DFT results

We ran GGA-PBEsol on the (010) surface of AgCuS2 in P21/c (4.8 Å film) (remark: doubtful: it includes the strain energy of another functional's geometry) and found that its surface energy is 0.66 J/m2.

When the CuInPI (11-20) surface in R3m (6.2 Å thick film) is calculated with GGA-PBEsol (remark: doubtful: it includes the strain energy of another functional's geometry), the surface energy is 0.50 J/m2.